First-principles data

formula, symmetry, case, functional, result
SrIrGe2, R-3m, +2.25% biaxial strain in the (0001) plane, LDA, "near-Fermi-level density of states (DOS, window half-width ≈ 0.2 eV) 0.661 states/eV per atom; avg. Fermi velocity vF 4.045 10⁵ m/s; E_strained − E_unstrained 14.23 meV/atom; average in-plane stress (σxx + σyy)/2 (tensile > 0) 4.988 GPa"
WNbS2Se2, P-6m2, -, rVV10, "near-Fermi-level density of states (DOS, window half-width ≈ 0.2 eV) 0.482 states/eV per atom; G_VRH 27.79 GPa; Young's modulus (Voigt–Reuss–Hill average) 70.80 GPa; second-order elastic constant C11 166.2 GPa; second-order elastic constant C12 52.25 GPa; second-order elastic constant C13 12.72 GPa"